DFT results

| Crystal | Space group | Functional | Result |
|---|---|---|---|
| GaGeSi<sub>6</sub> | R3 | DFT-PBEsol | calculated E<sub>g</sub> 0.00 eV |
| GaAl<sub>2</sub>As<sub>3</sub> | Immm | PET-OMAD-S (machine-learned potential) | ΔH<sub>f</sub> -0.16 eV/atom |